Formula	System	Method	Remark	Charge state at the electrode Fermi level [e]
V_O defect in a stack of m-HfO2(010) sandwiched between TiN(001) electrodes, with added O at an areal density of 3.7 nm⁻²	monoclinic HfO2 region, 7.0 Å away from the last atomic plane of the electrode at interface 2, bonded to 4×Hf, 9.4×10¹³ cm⁻²	LAK	one site in one model; the defect moves or rebonds away from this site; includes another atom's leaving its site; only metastable here; the charge is unsure	2